Simulation summary

film of SiO2 on (110) Si0.75Ge0.25 fully strained to Si, Si dangling bond (backed by three Si, a centre of the Pb family) with added F (charge 0; 0.1 Å into the Si0.75Ge0.25 from the interface; nearest its centre are F at 0.8 Å, Si at 0.8 Å and Si at 2.6 Å) in a stack / PBEsol on HSE06 geometries (remark: atoms' shifts narrowly missed their lab check; one small model of the interface) / initial-state shift in the 2p binding energy of one silicon atom caused by the defect centered 0.8 Å away: 0.82 eV / initial-state shift in the 2p binding energy of one silicon atom caused by the defect centered 2.6 Å away: -0.05 eV / defect-induced initial-state Si 2p binding-energy shift averaged over 2 atoms 2.7 Å from the defect center: -0.01 eV / initial-state shift in the 1s binding energy of one oxygen atom caused by the defect centered 3.0 Å away: -0.04 eV / initial-state shift in the 1s binding energy of one oxygen atom caused by the defect centered 3.1 Å away: -0.07 eV / initial-state shift in the 1s binding energy of one oxygen atom caused by the defect centered 3.2 Å away: -0.11 eV
Si4O5N2 film on the Si(001) substrate, Si dangling bond (backed by two N and one O) with added Cl (charge 0; 2.3 Å into the amorphous Si4O5N2 from the interface; nearest its centre are Cl at 1.0 Å, Si at 1.0 Å and O at 2.0 Å) in a stack / PBEsol on HSE06 geometries (remark: atoms' shifts narrowly missed their lab check; one small model of the interface) / initial-state shift in the 2p binding energy of one silicon atom caused by the defect centered 1.0 Å away: 0.76 eV / initial-state shift in the 1s binding energy of one oxygen atom caused by the defect centered 2.0 Å away: -0.02 eV / initial-state shift in the 1s binding energy of one nitrogen atom caused by the defect centered 2.3 Å away: 0.05 eV / initial-state shift in the 1s binding energy of one nitrogen atom caused by the defect centered 2.4 Å away: 0.18 eV / initial-state shift in the 1s binding energy of one oxygen atom caused by the defect centered 2.8 Å away: 0.02 eV / defect-induced initial-state Si 2p binding-energy shift averaged over 2 atoms 3.2 Å from the defect center: 0.04 eV
Al2O3 film on the Si(001) substrate, interstitial H (charge -1; 7.4 Å into the Si from the interface; nearest its centre are H at 0.0 Å, Si at 1.7 Å and Si at 2.5 Å) in a stack / PBEsol on HSE06 geometries (remark: atoms' shifts narrowly missed their lab check; one small model of the interface) / initial-state shift in the 2p binding energy of one silicon atom caused by the defect centered 1.7 Å away: -0.44 eV / defect-induced initial-state Si 2p binding-energy shift averaged over 3 atoms 2.5 Å from the defect center: -0.35 eV / defect-induced initial-state Si 2p binding-energy shift averaged over 2 atoms 2.6 Å from the defect center: -0.47 eV / initial-state shift in the 2p binding energy of one silicon atom caused by the defect centered 2.7 Å away: -0.46 eV / initial-state shift in the 2p binding energy of one silicon atom caused by the defect centered 2.8 Å away: -0.27 eV / defect-induced initial-state Si 2p binding-energy shift averaged over 2 atoms 2.9 Å from the defect center: -0.28 eV
HfO2 with an interfacial layer of SiO2 on Si0.75Ge0.25(001) strained to match silicon, Si dangling bond (backed by two Ge and one O) with added S (charge 0; spin moment 1 μB; 0.8 Å into the amorphous SiO2 from the Si0.75Ge0.25/SiO2 interface at the channel's lower face; nearest its centre are Si at 1.0 Å, S at 1.0 Å and O at 2.3 Å) in a stack / PBEsol on HSE06 geometries (remark: atoms' shifts narrowly missed their lab check; one small model of the interface; the alloy is an ordered stand-in) / initial-state shift in the 2p binding energy of one silicon atom caused by the defect centered 1.0 Å away: -0.11 eV / initial-state shift in the 1s binding energy of one oxygen atom caused by the defect centered 2.3 Å away: -0.27 eV / initial-state shift in the 2p binding energy of one germanium atom caused by the defect centered 3.0 Å away: -0.07 eV / initial-state shift in the 2p binding energy of one germanium atom caused by the defect centered 3.1 Å away: -0.05 eV / initial-state shift in the 1s binding energy of one oxygen atom caused by the defect centered 3.5 Å away: -0.21 eV / initial-state shift in the 1s binding energy of one oxygen atom caused by the defect centered 3.7 Å away: -0.28 eV
SiO2 film on the Si(110) substrate, interstitial H (charge +1; 0.1 Å into the amorphous SiO2 from the interface; nearest its centre are H at 0.0 Å, Si at 1.5 Å and O at 2.4 Å) in a stack / PBEsol on HSE06 geometries (remark: atoms' shifts narrowly missed their lab check; one small model of the interface; atoms move off their sites) / initial-state shift in the 2p binding energy of one silicon atom caused by the defect centered 1.5 Å away: 0.71 eV / change in O 1s binding energy on introducing the defect (initial-state model, single atom, lower in value of 2 kinds of site 2.4 Å from the defect centre): 0.31 eV / initial-state ΔBE(O 1s) due to the defect (single atom, higher ΔBE of 2 site types 2.4 Å from defect center): 2.49 eV / initial-state shift in the 1s binding energy of one oxygen atom caused by the defect centered 2.6 Å away: 0.31 eV / initial-state shift in the 2p binding energy of one silicon atom caused by the defect centered 2.7 Å away: 0.29 eV / initial-state shift in the 1s binding energy of one oxygen atom caused by the defect centered 2.8 Å away: 0.96 eV
pseudomorphic Si0.5Ge0.5/Si(001), Ge vacancy (charge -2; 3.5 Å into the Si0.5Ge0.5 from the interface; nearest its centre are Si at 1.2 Å, Si at 2.1 Å and Ge at 2.1 Å) in a stack / PBEsol on HSE06 geometries (remark: atoms' shifts narrowly missed their lab check; one small model of the interface) / initial-state shift in the 2p binding energy of one silicon atom caused by the defect centered 1.2 Å away: 0.40 eV / initial-state shift in the 2p binding energy of one silicon atom caused by the defect centered 2.1 Å away: -0.42 eV / defect-induced initial-state Ge 2p binding-energy shift averaged over 2 atoms 2.1 Å from the defect center: -0.66 eV / initial-state shift in the 2p binding energy of one silicon atom caused by the defect centered 3.5 Å away: -0.36 eV / defect-induced initial-state Ge 2p binding-energy shift averaged over 2 atoms 3.5 Å from the defect center: -0.64 eV / initial-state shift in the 2p binding energy of one silicon atom caused by the defect centered 3.6 Å away: -0.19 eV